| crystal | symmetry | theory | E_surf [J/m2] |
|---|---|---|---|
| ThCu2BaS4(001) surface | C2/m | r²SCAN | 0.4 |
| VCo2Si(331) surface | Fm-3m | r²SCAN | 2.6 |